Calculated properties

With r2SCAN, we obtain for Sr4Te3Se5 [P1] an average Te nearest-neighbor distance of 2.633 angstrom.
With HSE06, we obtain for a gold-on-magnesium substitution (Au_Mg) in Li₂MgBr₄ [Cmmm, no. 65] (1-in-8 replacement) a unit-cell parameter a of 7.865 angstrom, a b lattice parameter of 10.96 angstrom, a unit cell dimension c of 3.896 angstrom, an average of the 6 shortest interatomic distances from the doping site of 2.752 angstrom and a change in average atomic volume of 0.562 %.